Task: estimate the mBEEF result for Cl substituting for Te (Cl$_{\mathrm{Te}}$) (next to 3 Sn) in HfSnSe$_2$Te$_2$ (P3m1, no. 156) (1 out of 8) (remark: doubtful: it includes the strain energy of another functional's geometry).
Answer: ΔE$_{sub}$ -1.50 eV

Q: What does WC give for Hf substituting for Ca (next to 4 As and 6 Pt) in CaPtAs (Pmc21) (1 in 8) (remark: doubtful: it includes the strain energy of another functional's geometry)?
A: The ΔE$_{sub}$ is 0.87 eV.

Task: estimate the GGA-PBEsol result for Ti substituting for Sc (Ti$_{\mathrm{Sc}}$) in Sc$_2$Ir$_6$B (Fm-3m, no. 225) (1 out of 8).
Answer: ΔE$_{sub}$ -0.03 eV

Task: estimate the r²SCAN result for Al substituting for Mg (Al$_{\mathrm{Mg}}$) in MgYZn (P31m, no. 157) (1 out of 9).
Answer: ΔE$_{sub}$ -0.54 eV